Computed values

The etch step (*Si)2(*SiF)Si• + HBr(g) → (*Si)2(*SiF)SiBr + H(g) (the dangling bond taking Br from HBr) on Si(100)-(2×1) surface with every surface dimer terminated by one F per atom (periodic surface cell, 1.18 nm² in area) was studied in transition-state theory on HSE06-D3(BJ)//r²SCAN+rVV10 (remark: this method missed its lab check on barriers; semilocal DFT tends to lower or remove radicals' barriers), where its common logarithm of the reaction frequency per free site in s⁻¹ at 25 °C, gas supplied at 1 Torr equals -1.4, its common logarithm of the reaction frequency per free site in s⁻¹ at 250 °C, gas supplied at 1 Torr equals 1.0, its common logarithm of the reaction frequency per free site in s⁻¹ at 600 °C, gas supplied at 1 Torr equals 2.4, its log10 k_ads→TS (s⁻¹) at 25 °C, adsorbed state as reactant equals 3.1, its log10 k_ads→TS (s⁻¹) at 250 °C, adsorbed state as reactant equals 7.5 and its log10 k_ads→TS (s⁻¹) at 600 °C, adsorbed state as reactant equals 9.9. The reaction O-HfCl3* + iPrOH → O-HfCl2(OiPr)* + HCl (co-reactant's ligand exchange; following O-H* + HfCl4 → O-HfCl3* + HCl; the grafted Hf is bonded to one O and one OH of the surface) on α-cristobalite SiO2(101) with 4.9 single silanols per nm² (1.63 nm² cell) was studied in transition-state theory on r²SCAN+rVV10 (remark: this method missed its lab check on barriers; the products lie above the transition state), where its log10 of the number of barrier crossings per second per free site from the gas at 1 Torr, 200 °C equals 3.3, its log10 of the number of barrier crossings per second per free site from the gas at 1 Torr, 300 °C equals 2.7, its log10 of the number of barrier crossings per second per free site from the gas at 1 Torr, 400 °C equals 2.4, its log10 k_ads→TS (k in s⁻¹) at 100 °C equals 1.4, its log10 k_ads→TS (k in s⁻¹) at 200 °C equals 3.9 and its log10 k_ads→TS (k in s⁻¹) at 300 °C equals 5.5.